DFT results

With r2SCAN, we obtain for the (111) surface of CrB-type ScSi (space group Cmcm) a specific surface energy of 1.29 J/m^2.
With r²SCAN+rVV10, we obtain for a (11-20) slab of Al1 Sc2 (space group P6_3/mmc) a specific surface energy of 1.42 J/m^2.
Calculations on a (011) slab of K4 Se4 Sn1 (space group Pnma) with r²SCAN+rVV10 yield a specific surface energy of 0.26 J/m^2.
With r2SCAN, we obtain for a (001) slab of Ir1 Se1 Sn1 (space group Pbca) a specific surface energy of 1.06 J/m^2.
Calculations on a (001) slab of lanthanum(III) iodide (space group Cmcm) with r²SCAN+rVV10 yield a specific surface energy of 0.21 J/m^2.
Calculations on a (01-18) slab of Cd1 In1 Sb1 Te1 (space group R3m) with r²SCAN+rVV10 yield a specific surface energy of 0.46 J/m^2.
Calculations on a (311) slab of Br8 Sn1 Tl6 (space group Fm-3m) with r²SCAN+rVV10 yield a specific surface energy of 0.21 J/m^2.
Calculations on the (11-20) surface of AlIr2O6 (space group P321) with r2SCAN yield a specific surface energy of 2.18 J/m^2.
Calculations on the (110) surface of Hg3CdTe4 (space group I-42m) with r²SCAN+rVV10 yield a specific surface energy of 0.29 J/m^2.
With r2SCAN, we obtain for the (111) surface of Ba3AlO5 (space group Pnma) a specific surface energy of 0.66 J/m^2.
With r2SCAN, we obtain for a (01-12) slab of mu-W6Fe7 a specific surface energy of 3.00 J/m^2.
With r2SCAN, we obtain for the (110) surface of Ti2GaSi3 (space group Amm2) a specific surface energy of 1.77 J/m^2.
Calculations on a (021) slab of Al1 Ir3 Y3 (space group Cmcm) with r2SCAN yield a specific surface energy of 1.40 J/m^2.
Calculations on a (001) slab of Co1 Ho1 Si1 (space group P4/nmm) (spin-restricted) with r2SCAN yield a specific surface energy of 0.73 J/m^2.
Calculations on a (011) slab of I3 O9 Tl2 (space group P-1) with r2SCAN yield a specific surface energy of 0.30 J/m^2.
With r2SCAN, we obtain for a (010) slab of Cu1 Pt2 S4 (space group P2/m) (remark: may be polar) a specific surface energy of 0.83 J/m^2.